DFT results

crystal, symmetry, theory, density of states N(E) averaged over approximately E_F ± 0.4 eV [states/eV per atom]
AlBNAs, P3m1, r2SCAN+rVV10, 0.165